Task: estimate the PBE+D3 result for Cd5ZnS6 (space group Cm).
Answer: calculated band gap Eg 1.20 eV

Q: What does GGA-PBE give for Ga3N2As (space group Imm2)?
A: The atomic volume is 15.0 A^3/atom.